First-principles data

Task: estimate the r²SCAN result for interstitial F at the NiSi(010)/Si(001) interface (1.69×10¹⁴ per cm²) (remark: another sort of site lies lower; a lone dopant may differ; an idealized interface; this method failed its lab check).
Answer: energy relative to the main interface site (as an interstitial, in the interior of Si) 1.37 eV, energy relative to the main interface site (as an interstitial, in the interface) 0.00 eV, energy relative to the main interface site (in place of Si, in the first atomic layer of NiSi) -0.70 eV, energy relative to the main interface site (as an interstitial, in the interior of NiSi) 2.78 eV and energy relative to the main interface site (in place of Ni, in the interior of NiSi) 1.99 eV